originally bare (1-102) face of alpha-Al2O3 after uptake of 6.6 HBr molecules per square nanometer, removal of one surface atom as AlBr3(g), 1.22 nm² cell by rev-vdW-DF2//r²SCAN+rVV10 (remark: not checked against measurements; a rebuilt layer, which a real surface needn't reach; an upper bound) => E_rem, lowest value among the sites found, any ligands sourced from the surface 2.90 eV
hexagonal La2O3(0001) with 7.5 HCl nm⁻² adsorbed on the initially clean surface, removal of one surface atom as H2O(g), 1.20 nm² cell by RPBE//r²SCAN+rVV10 (remark: not checked against measurements; a rebuilt layer, which a real surface needn't reach; an upper bound) => E_rem, lowest value among the sites found, any ligands sourced from the surface 1.16 eV
4H-SiC(0001), with one H on each top Si atom, after replacing 6.1 H per nm² by I, removal of one surface atom as SiI(g), 0.98 nm² cell by rev-vdW-DF2//r²SCAN+rVV10 (remark: not checked against measurements; an upper bound; on the hexagonally stacked one of this polytype's two terraces) => E_rem, lowest value among the sites found, any ligands sourced from the surface 8.01 eV
GaN(10-10) with one NH2 on each top Ga and one H on each top N, after adsorption of 6.1 HF per nm², removal of one surface atom as NH3(g), 0.99 nm² cell by RPBE//r²SCAN+rVV10 (remark: not checked against measurements; an upper bound) => E_rem, lowest value among the sites found, any ligands sourced from the surface 0.17 eV
diamond(111), with one H on each top C atom, after replacing 13.7 H per nm² by Cl, removal of one surface atom as CCl(g), 0.88 nm² cell by rev-vdW-DF2//r²SCAN+rVV10 (remark: not checked against measurements; an upper bound; its electronic state is in doubt; this coverage is unstable against its neighbours, or a lower structure was missed) => E_rem, lowest value among the sites found, any ligands sourced from the surface 5.69 eV
fluorinated anatase TiO2(001) slab (F_term = 4.7 nm⁻²) + 6.2 HF nm⁻², removal of one surface atom as TiF4(g), 1.28 nm² cell by HSE06//r²SCAN+rVV10 (remark: not checked against measurements; a rebuilt layer, which a real surface needn't reach; an upper bound) => E_rem, lowest value among the sites found, any ligands sourced from the surface 1.76 eV
fluorinated (111) surface of bixbyite Y2O3 with 3.1 bridging F atoms per nm², following adsorption of 2.1 HF per nm², removal of one surface atom as H2O(g), 1.94 nm² cell by RPBE//r²SCAN+rVV10 (remark: not checked against measurements; an upper bound) => E_rem, lowest value among the sites found, any ligands sourced from the surface 0.88 eV
OH-terminated Si(111) (one OH per top Si) with 7.8 OH per nm² replaced by Cl, removal of one surface atom as SiCl4(g), 1.15 nm² cell by RPBE//r²SCAN+rVV10 (remark: not checked against measurements; an upper bound; its electronic state is in doubt) => E_rem, lowest value among the sites found, any ligands sourced from the surface 4.55 eV
NbN(100) + 7.7 H/nm² (adsorbed on the bare surface), removal of one surface atom as NH3(g), 0.78 nm² cell by rev-vdW-DF2//r²SCAN+rVV10 (remark: not checked against measurements; a rebuilt layer, which a real surface needn't reach; an upper bound) => E_rem, lowest value among the sites found, any ligands sourced from the surface 1.37 eV
reconstructed SiO2 (α-cristobalite) (101) with NH2, after adsorbing 0.6 HF per nm², removal of one surface atom as H2O(g), 1.63 nm² cell by rev-vdW-DF2//r²SCAN+rVV10 (remark: not checked against measurements; an upper bound; the surface is metastable, as it has a lower form) => E_rem, lowest value among the sites found, any ligands sourced from the surface 4.00 eV
initially bare Ir(100), after adsorbing 27.2 O per nm², removal of one surface atom as IrO3(g), 1.18 nm² cell by RPBE//r²SCAN+rVV10 (remark: not checked against measurements; a rebuilt layer, which a real surface needn't reach; an upper bound) => E_rem, lowest value among the sites found, any ligands sourced from the surface 2.50 eV
silver (111) surface, bare before adsorption, with 3.5 × 10¹⁴ Br atoms/cm² adsorbed, removal of one surface atom as AgBr(g), 0.86 nm² cell by rev-vdW-DF2//r²SCAN+rVV10 (remark: not checked against measurements; an upper bound) => E_rem, lowest value among the sites found, any ligands sourced from the surface 3.23 eV
initially bare Mo(211), after adsorbing 16.5 Br per nm², removal of one surface atom as MoBr4(g), 0.97 nm² cell by RPBE//r²SCAN+rVV10 (remark: not checked against measurements; a rebuilt layer, which a real surface needn't reach; an upper bound; r2SCAN+rVV10's magnetism here may be an artefact) => E_rem, lowest value among the sites found, any ligands sourced from the surface 0.27 eV
clean rutile SnO2(110) surface with 6.2 H nm⁻² adsorbed, removal of one surface atom as H2O(g), 1.29 nm² cell by rev-vdW-DF2//r²SCAN+rVV10 (remark: not checked against measurements; a rebuilt layer, which a real surface needn't reach; an upper bound; electrons probably enter the slab's conduction band, so it's sensitive to the cell and method; sensitive to the slab's thickness) => E_rem, lowest value among the sites found, any ligands sourced from the surface 1.05 eV
bare buckled-dimer Ge(100), p(2×2) cell, following chlorine adsorption to 9.4 × 10¹⁴ cm⁻², removal of one surface atom as GeCl2(g), 1.28 nm² cell by r²SCAN+rVV10 (remark: not checked against measurements; a rebuilt layer, which a real surface needn't reach; an upper bound) => E_rem, lowest value among the sites found, any ligands sourced from the surface 1.05 eV
initially bare Pd(111), after adsorbing 15.3 Br per nm², removal of one surface atom as Pd(g), 0.79 nm² cell by RPBE//r²SCAN+rVV10 (remark: not checked against measurements; a rebuilt layer, which a real surface needn't reach; an upper bound; its electronic state is in doubt; r2SCAN+rVV10's magnetism here may be an artefact) => E_rem, lowest value among the sites found, any ligands sourced from the surface 3.28 eV